DFT results

Within HISS, a Va(Cu)^0 center in Nb2CuSn (space group No. 123) (supercell size: 32 atoms) is found to have a density of states within about 0.4 eV of the Fermi level of 0.354 states/eV per atom.
Within r2SCAN, a Ta(W)^0 center (site 4 of 6) in ordered Ta0.5Nb0.5W7 (space group No. 65) (supercell size: 32 atoms) is found to have a density of states within about 0.4 eV of the Fermi level of 0.367 states/eV per atom.
Within HISS, TiMo3Te8 (space group No. 25) is found to have a density of states within about 0.4 eV of the Fermi level of 0.272 states/eV per atom.
LaAg3Al (space group No. 107) was studied in optB88-vdW, where its density of states within about 0.4 eV of the Fermi level equals 0.727 states/eV per atom.
Within rVV10, Sb substituting for Te (site 1 of 2) in Pt5S2Se6Te2 (space group P1) (1 in 4) is found to have a density of states within about 0.4 eV of the Fermi level of 0.300 states/eV per atom.
Ca3Ga5 (space group No. 11) was studied in PBEsol, where its density of states within about 0.4 eV of the Fermi level equals 0.329 states/eV per atom.
O substituting for N in Zr4PN2 (space group Cmcm) (1 in 8) was studied in LDA, where its density of states within about 0.4 eV of the Fermi level equals 0.476 states/eV per atom.
Within r2SCAN, a Ga(In) center (site 2 of 3) in In5Se6 (space group No. 12) (1 out of 15) is found to have a density of states within about 0.4 eV of the Fermi level of 0.233 states/eV per atom.
A neutral Ba-on-In antisite (site 2 of 3) in Ba2AgZn3In4 (space group P-4m2) (30-atom cell) was studied in PBEsol, where its density of states within about 0.4 eV of the Fermi level equals 0.541 states/eV per atom.
Within PBEsol, HfFeAl5 (space group No. 123) is found to have a density of states within about 0.4 eV of the Fermi level of 0.406 states/eV per atom.
Ba4Ag3Cu (space group No. 25) was studied in r2SCAN, where its density of states within about 0.4 eV of the Fermi level equals 0.734 states/eV per atom.
Within HSEsol, a Co(Ni) center in Hf3PdNi2Al3 (space group No. 189) (25% Co-doped) is found to have a density of states within about 0.4 eV of the Fermi level of 0.296 states/eV per atom.
Within HSEsol, Ta7Cr6 (space group No. 166) is found to have a density of states within about 0.4 eV of the Fermi level of 0.534 states/eV per atom.
A W(i)^0 center in WAs2 (tungsten diarsenide) (space group No. 12) (supercell size: 36 atoms) was studied in PBEsol, where its density of states within about 0.4 eV of the Fermi level equals 0.430 states/eV per atom.
Hf substituting for Ta in Ti2TaSi6 (space group C222) (1 in 4) was studied in PBEsol, where its density of states within about 0.4 eV of the Fermi level equals 0.340 states/eV per atom.
Within optB88-vdW, CaPd2Ag4 (space group No. 139) is found to have a density of states within about 0.4 eV of the Fermi level of 0.343 states/eV per atom.
A Pd(Au) center in Ti6PtAu (space group No. 200) (1 out of 4) was studied in optB88-vdW, where its density of states within about 0.4 eV of the Fermi level equals 1.225 states/eV per atom.
An Ir(Ta) center in α-tantalum hemicarbide (space group No. 164) (5.56% Ir-doped) was studied in N12, where its density of states within about 0.4 eV of the Fermi level equals 0.336 states/eV per atom.
Within rMS-RPBEl, Si substituting for As (3-fold site) in SrAs3 (space group C2/m) (1 in 48) is found to have a density of states within about 0.4 eV of the Fermi level of 0.095 states/eV per atom.
Br substituting for O (site 3 of 4) in Ba2LaCu3O7 (space group P4mm) (1 in 28) was studied in PBEsol, where its density of states within about 0.4 eV of the Fermi level equals 0.366 states/eV per atom.
Within r2SCAN+SOC, a Va(Rh)^0 center in Ta2RhC (space group No. 166) (supercell size: 28 atoms) is found to have a density of states within about 0.4 eV of the Fermi level of 0.510 states/eV per atom.
A neutral Ga interstitial in CaAu6Ga2 (space group P-31m) (27-atom cell) was studied in HSE06, where its density of states within about 0.4 eV of the Fermi level equals 0.248 states/eV per atom.
La4RuAu (space group No. 15) was studied in r2SCAN+SOC, where its density of states within about 0.4 eV of the Fermi level equals 0.987 states/eV per atom.
A Sb(P) center in Y4AsPSe2 (space group No. 10) (1 out of 4) was studied in HSE06, where its density of states within about 0.4 eV of the Fermi level equals 0.273 states/eV per atom.
Within HSE06, a Sb(V) center (12-fold site) in V5Se4 (space group No. 87) (1 out of 15) is found to have a density of states within about 0.4 eV of the Fermi level of 0.225 states/eV per atom.
Within rMS-RPBEl, a Va(Ru)^0 center (next to 8 Al, 2 Co and 4 Ru) in NbRu3Co2Al4 (space group No. 99) (supercell size: 40 atoms) is found to have a density of states within about 0.4 eV of the Fermi level of 0.531 states/eV per atom.
A Ni(Ga)^0 center in Fe3Ni4Ga (space group No. 139) (supercell size: 32 atoms) was studied in N12, where its density of states within about 0.4 eV of the Fermi level equals 0.948 states/eV per atom, its spin polarisation near the Fermi level equals -58.96 %, its net spin moment of the cell equals 38.86 μB and its largest spin moment on one atom equals 2.582 μB.
OsO2Br2 (space group No. 69) was studied in MS-PBEl (remark: doubtful: the average over energy may be far from the value at the Fermi level itself, and can even change the other way), where its density of states within about 0.4 eV of the Fermi level equals 0.669 states/eV per atom.
Pt2Au4GaSn5 (space group P1) (middle pair) was studied in r2SCAN, where its density of states within about 0.4 eV of the Fermi level equals 0.356 states/eV per atom and its interaction energy of the pair (negative for attraction) equals 0.018 eV.
Within r2SCAN+SOC, Y2Cu3InGa4 (space group No. 21) is found to have a density of states within about 0.4 eV of the Fermi level of 0.338 states/eV per atom.
A neutral Zn-on-Pt antisite (site 1 of 3) in Sr2Pt4Zn3Al (space group P-4m2) (40-atom cell) was studied in HSE06, where its density of states within about 0.4 eV of the Fermi level equals 0.320 states/eV per atom.
A Zn(In) center in La6In2CO (space group No. 225) (1 out of 8) was studied in HSE06, where its density of states within about 0.4 eV of the Fermi level equals 0.450 states/eV per atom.